Simulation summary

Sr2CuTeO6 (I4/m), (112) surface by DFT (r2SCAN) -> surface energy σ 1.11 J/m^2
Ca4PI5(001) surface (C2/m, monoclinic) by DFT (r2SCAN) -> surface energy σ 0.15 J/m^2
CaNbO4 (P21/c), (30-4) surface by DFT (r2SCAN) -> surface energy σ 0.94 J/m^2
magnesium nickel hydride MgNi3H6 (R3, rhombohedral), (11-29)-oriented surface, non-spin-polarized by DFT (r2SCAN) -> surface energy σ 0.76 J/m^2